GGA-PBE run on Ta2LuAlO8 (No. 3) finished: enthalpy of formation = -3.07 eV atom⁻¹